DFT results

With DFT-HSE06, we obtain for Rb2VCl4F2 (C2/m, monoclinic) a sizes of the largest moments within atomic spheres (V) of 0.75 μB.

With DFT-r2SCAN, we obtain for Nb5Si3 (I4/mcm) an absorption of a small sphere in water (400 to 700 nm) of 12 μm²/μm³ and an absorption of a small sphere in water (700 to 1350 nm) of 4.3 μm²/μm³.

Calculations on Hf4Cu2S (C2/m, monoclinic) with DFT-r2SCAN yield a formation energy of -0.5 eV/atom.

Calculations on Co2S3 (R-3) with DFT-r2SCAN yield a nearest neighbours (Co–S) of 2.24 Å.

Calculations on Zn2InGa (Cmcm) with DFT-r2SCAN yield a width of hyperbolic range of 0.00 eV and a mean interband ε2 from 800 to 2500 nm of 73.

With DFT-r2SCAN, we obtain for β-ReO2 a nearest neighbours (Re–O) of 1.99 Å.

With DFT-r2SCAN, we obtain for Pd8In2Ga (Immm) a plasma frequency of 4.83 eV, a rms Fermi velocity of 6.98 ×10⁵ m/s, a resistivity times mean free path of 15.7 ×10⁻¹⁶ Ω m², a lowest plasma frequency of 4.24 eV, a highest plasma frequency of 5.31 eV and a resistivity times mean free path along best axis of 13.8 ×10⁻¹⁶ Ω m².

Calculations on K4NaMn3Br12 (Im-3m) with r2SCAN+U+rVV10 yield a formation energy of -1.5 eV/atom.

With r2SCAN+rVV10, we obtain for LiPbInCl6 (P-31c, trigonal) an electron density of states mass of 2.4 m_e, an effective density of conduction states at 300 K of 9.3e+19 per cm³, a distance to the next conduction band of 0.22 eV, a hole mass of 1.2 m_e, a hole density of states mass of 2.0 m_e and an effective density of valence states at 300 K of 7.1e+19 per cm³.

With DFT-r2SCAN, we obtain for Ba6MgAu2 (Immm) a formation energy of -0.4 eV/atom.

With DFT-r2SCAN, we obtain for La2Ir4SnAs3 (P-4m2, tetragonal) an absorption of a small sphere in water (400 to 700 nm) of 14 μm²/μm³ and an absorption of a small sphere in water (700 to 1350 nm) of 5.9 μm²/μm³.

Calculations on LiTl(SeO4)2 (C2/m, monoclinic) with DFT-r2SCAN yield a distance to the next valence band of 0.20 eV.